Q: What does r2SCAN give for the 193Ir nuclear gamma resonance (NGR) spectrum of AgIrSr3 [C2/m, no. 12]?
A: The isomer shift at Ir nuclei with respect to a metallic Ir absorber is 2.21 mm/s.

Task: estimate the r2SCAN result for the 99Ru Mössbauer spectrum of EuRuOsP2 [I-4m2].
Answer: isomer shift at Ru nuclei with respect to a metallic Ru absorber -0.45 mm/s, signed quadrupole coupling constant (QCC) of Ru 0.36 mm/s, V_zz at the Ru nucleus 4.70 ×10²¹ V/m² and η_Q(Ru) 0.00

Q: What does r2SCAN+rVV10 give for FeMnTe4 [C2/m, no. 12]?
A: The DOS at the Fermi level (SOC included) is 0.45 per eV per atom.

Q: What does r2SCAN give for Pt5MnAs [P4/mmm, no. 123]?
A: The imaginary part of the interband dielectric function at 0.5 eV is 31, the imaginary part of the interband dielectric function at 0.75 eV is 33, the imaginary part of the interband dielectric function at 1 eV is 29, the imaginary part of the interband dielectric function at 1.25 eV is 31, the imaginary part of the interband dielectric function at 1.5 eV is 40 and the imaginary part of the interband dielectric function at 2 eV is 32.

Task: estimate the r2SCAN result for Sc4GeTe2S [P2/m, no. 10].
Answer: Fermi-level DOS projected onto Sc 3d orbitals (per eV per Sc atom) 0.71, Fermi-level DOS projected onto Ge 4s orbitals (per eV per Ge atom) 0.004, Fermi-level DOS projected onto Ge 4p orbitals (per eV per Ge atom) 0.077, Fermi-level DOS projected onto Te 5s orbitals (per eV per Te atom) 0.004, Fermi-level DOS projected onto Te 5p orbitals (per eV per Te atom) 0.072 and Fermi-level DOS projected onto S 3p orbitals (per eV per S atom) 0.035

Task: estimate the r2SCAN result for Zn3Au2Ni2 [C2/m, no. 12].
Answer: plasma energy 5.94 eV, rms electron group velocity at E_F 6.48 ×10⁵ m/s, product of electrical resistivity ρ and carrier mean free path λ 9.46 ×10⁻¹⁶ Ω m², lowest Drude plasma frequency 5.69 eV, max. plasma freq. 6.20 eV and ρλ along the most favorable axis 8.99 ×10⁻¹⁶ Ω m²

Q: What does r2SCAN give for CrSc6Sb2 [P-62m, no. 189]?
A: The imaginary part of the interband dielectric function at 3 eV is 11 and the imaginary part of the interband dielectric function at 5 eV is 7.8.

Q: What does r2SCAN give for TaCo2B2 [P21/m]?
A: The imaginary part of the interband dielectric function at 3 eV is 17 and the imaginary part of the interband dielectric function at 5 eV is 10.